Computed values

[HSE06] Hf2CrMn (space group Fm-3m), -2% uniaxial strain along [111]: computed electronic band gap = 0.00 eV